Simulation summary

Calculations on Cmcm YGe(001) on Pmc21 InGaN2(010) [wurtzite (10-10)] with r2SCAN+rVV10 (remark: this method failed a lab check: work of separation) yield an interfacial work of separation of 2.64 J/m2.
With DFT-r2SCAN, we obtain for a Co3Os/ZrO2 stack (remark: a learned potential made the glass; this method failed a lab check: effective work function on HfO₂) an effective metal work function of 4.463 eV.
Calculations on an Au2Pb/GaN(000-1) stack with r2SCAN with HSE06 band edges (remark: this method failed its lab check) yield an n-type barrier height of 2.07 eV and a p-type barrier height of 1.08 eV.
Calculations on the La0.6Y0.4O0.91N0.39/GaN insulator-semiconductor interface with r2SCAN with hybrid band edges (remark: a learned potential made the glass; this method failed a lab check: barrier for electrons) yield a conduction band offset (CBO, La0.6Y0.4O0.91N0.39 minus GaN) of 0.67 eV.
Calculations on amorphous Ga0.7Al0.3O1.5 on 4H-SiC with DFT-r2SCAN (remark: a learned potential made the glass) yield a gate insulator density ρ_ins of 4.323 g cm⁻³ and an electronic dielectric constant of the gate insulator of 3.113.
With r2SCAN+rVV10, we obtain for Zn(0001) bonded to Ta2O5(111) (remark: this method failed a lab check: a work of adhesion's change between two substrates) an interfacial work of separation of 0.48 J/m2, a work of adhesion (lesser of the work of separation and twice the metal surface energy) of 0.48 J/m2 and an angle of contact of 100 degrees.
With r2SCAN+rVV10, we obtain for Zr(0001) bonded to Sr-ended SrHfO3(101) (remark: this method failed a lab check: a work of adhesion's change between two substrates) an interfacial work of separation of 1.69 J/m2, a work of adhesion (lesser of the work of separation and twice the metal surface energy) of 1.69 J/m2 and an angle of contact of 98 degrees.
With DFT-r2SCAN, we obtain for Os3Nb on amorphous HfO2 (remark: a learned potential made the glass) a work function of the separated electrode of 4.197 eV and an unrelaxed work of adhesion of 2.855 J/m2.
With r2SCAN with HSE06 band edges, we obtain for a Ni3Si/Si(110) stack, with interfacial Sc (remark: this method failed its lab check) an n-type barrier height of 0.42 eV and a p-type barrier height of 0.69 eV.
With r2SCAN+rVV10, we obtain for Re(0001) on Nb2C(01−12) (anti-CdI2 structure) an interfacial work of separation of 4.06 J/m2, a work of adhesion (lesser of the work of separation and twice the metal surface energy) of 4.06 J/m2, an angle of contact of 75 degrees and an interfacial separation of 2.01 Å.
Calculations on the LaxY1−xScO3 (x = 0.5)–KxAg1−xSbO3 (x = 0.5) heterointerface, coherently strained to (001)-oriented La0.5Y0.5ScO3 with a dielectric-dependent hybrid+SOC (remark: this method failed a lab check: barrier for electrons) yield a conduction band offset (K0.5Ag0.5SbO3 relative to La0.5Y0.5ScO3) of -4.635 eV.
With r2SCAN+rVV10, we obtain for Pnma InSbS3(001) with a P42/mnm MoO2(100) overlayer a shortest film–substrate distance of 2.79 Å and an interface dipole barrier of 0.46 eV.
With r2SCAN+rVV10, we obtain for 1L-MoS2/Au(100) a rigid work of separation of 0.723 J/m2, an interfacial spacing of 2.682 Å, a contact work function of 5.196 eV and a vacuum level with the sheet relative to that without it of -0.306 eV.
Calculations on Fddd Ag2SeO4(001) with a P42/nmc HgI2(001) overlayer with r2SCAN+rVV10 yield an interfacial work of separation of 0.31 J/m2, a shortest film–substrate distance of 3.09 Å and an interface dipole barrier of -0.98 eV.
With r2SCAN+rVV10, we obtain for monolayer h-BN on In(001) a rigid work of separation of 0.277 J/m2, an interfacial spacing of 3.62 Å, a contact work function of 3.955 eV and a vacuum level with the sheet relative to that without it of -0.390 eV.
With r2SCAN+rVV10, we obtain for F-43m TiCoSb(100) on I-42m Cu2ZnGeSe4(001) an interfacial work of separation of 2.36 J/m2, a shortest film–substrate distance of 2.33 Å and an interface dipole barrier of -0.84 eV.
Calculations on Pnnm OsP2(010) with a Fm-3m ZrO2(110) overlayer with r2SCAN+rVV10 yield an interfacial work of separation of 1.40 J/m2, a shortest film–substrate distance of 1.59 Å and an interface dipole barrier of -2.41 eV.
Calculations on the P63/mmc Ru(0001)/P-3m1 SrZn2As2(0001) interface with r2SCAN+rVV10 with HSE06 band edges (remark: this method failed a lab check: a barrier's change between two metals on one substrate) yield an n-type barrier height of 0.27 eV and a p-type barrier height of 0.81 eV.
With DFT-r2SCAN, we obtain for a LaPd5/4H-SiC(000-1) stack an interfacial energy γ of 0.26 J/m2.
With dielectric-dependent PBE0, we obtain for the Hf0.7Ta0.3O2.15/SiGe3 insulator-semiconductor interface (remark: a learned potential made the glass; this method failed its lab check) a calculated Eg of the dielectric of 5.757 eV.
Calculations on a crystalline Zr3Ti/HfSiO4 stack, with 4.5 interfacial O atoms per nm² with DFT-r2SCAN (remark: a learned potential made the glass; this method failed its lab check) yield an effective metal work function of 3.716 eV.
Calculations on the Fddd TiSi2(001)/I-42d ZnSiAs2(110) interface with r2SCAN+rVV10 with HSE06 band edges (remark: this method failed a lab check: a barrier's change between two metals on one substrate) yield an n-type barrier height of 1.01 eV and a p-type barrier height of 0.68 eV.
With r2SCAN+rVV10, we obtain for I4/mcm TiSb2(110) with an Im-3m Nb(110) overlayer an interfacial work of separation of 3.32 J/m2, a shortest film–substrate distance of 2.69 Å and a contact potential difference V_CPD of 0.00 eV.
With r2SCAN with HSE06 band edges, we obtain for a CoGa3/β-Ga2O3(100) stack (remark: this method failed its lab check) an n-type barrier height of 0.86 eV and a p-type barrier height of 3.33 eV.